compound & space group & case & theory & result \\
\hline
TeO3 & R-3c & (01-15) surface & r2SCAN & specific surface energy 1.55 J/m2 \\
Ti4GaGe & P-6m2, no. 187 & - & r2SCAN & atomic volume 15.8 Å³ per atom \\